DFT results

compound; functional; interface energy [J/m²]
diamond(001)–Ni₃Ge interface; r2SCAN meta-GGA; 3.26
SiGe(001)–IrSi interface; r2SCAN meta-GGA; 1.16
β-Ga₂O₃(010)–YGa₂ interface; r2SCAN meta-GGA; -0.25
diamond(001)–TiB interface; r2SCAN meta-GGA; 3.30
Si(001)–Gd₃Si₅ interface, with Sb segregated at the interface; r2SCAN meta-GGA; 1.06
ZnO(101̄0)–PdGe interface; r2SCAN meta-GGA; 1.37
Ga₂AsP(001)–Ta₂C interface; r2SCAN meta-GGA; 1.17
Cr on 3C-SiC(001); r2SCAN meta-GGA; 2.24
6H-SiC(0001̄)–Rh₂P interface; r2SCAN meta-GGA; 1.46
Gd on ZnSe(001); r2SCAN meta-GGA; -3.16
Si(111)–Ti₅Si₃ interface, with S segregated at the interface; r2SCAN meta-GGA; 0.14
Si(001)–CoSi₂ interface, with Ge segregated at the interface; r2SCAN meta-GGA; 1.25
GaN(101̄0)–Zr₃Cu₄Si₂ interface; r2SCAN meta-GGA; -0.39
β-Ga₂O₃(2̄01)–ZrAl₃ interface; r2SCAN meta-GGA; -2.25
PdCu on AlAs(001); r2SCAN meta-GGA; -0.06
3C-SiC(001)–Mo₂B interface; r2SCAN meta-GGA; 2.54